{"compound": "near-interfacial N atom occupying one O site in a stack of SiO₂ on the polar planes of 4H-SiC", "system": "0.9 Å into the a-SiO₂ from interface 1, (0001) Si face of 4H-SiC in contact with SiO₂, bonded to 2 Si", "method": "HISS", "remark": "one site in one model; its rebonding leaves an atom further out short of a bond; the same calculation in HSE06 missed its lab check", "transition level above valence band of 4H-SiC (+1/0) [eV]": 0.15}